Calculated properties

Task: estimate the PET-MAD-S 1.6 (machine-learned potential) result for Cu2AlGaSTe3 (P1).
Answer: shear modulus (Hill average) 26.54 GPa, Young's modulus (Hill average) 69.05 GPa, highest zone-centre vibration of the computed cell 380.5 cm⁻¹, energy of mixing from Cu2Al2STe3 and Cu2Ga2STe3 in the C2 structure -0.216 meV/atom, Poisson's ratio (Hill average) 0.301 and longitudinal speed of sound in a polycrystal 4.183 km/s

Task: estimate the rVV10 result for ZrSn2S3Se3 (P3m1) (+1% biaxial strain in the (0001) plane, other dimensions held).
Answer: energy relative to the unstrained cell 2.112 meV/atom and mean in-plane stress, positive in tension 1.312 GPa

Q: What does LDA give for Ni₅Pt (P6̄m2, hexagonal)?
A: The density of states within about 0.2 eV of the Fermi level is 1.957 states/eV per atom, the spin polarisation near the Fermi level is -80.15 % and the largest spin moment on one atom is 0.650 μB.

Q: What does PBEsol give for Hf8Ag2CuNi (I4/mmm)?
A: The volume is 18.8 Å³/atom.

Q: What does PBEsol give for Al₅InP₄As₂ (P3m1, trigonal)?
A: The calculated smallest direct gap is 1.286 eV.

Task: estimate the r2SCAN result for AlGa₂In₂As₅ (I4̄m2, tetragonal).
Answer: lowest optical phonon at the zone centre (negative if imaginary) 49.51 cm⁻¹

Q: What does r2SCAN give for Ni₂FeTe₄ (C2/m, monoclinic)?
A: The shortest distance from Fe to its first shell of neighbours is 2.587 Å and the longest distance from Fe to its first shell of neighbours is 2.819 Å.

Task: estimate the PBEsol result for TaMg₂N₃ (C2/c, monoclinic).
Answer: mean electron effective mass 0.58 m_e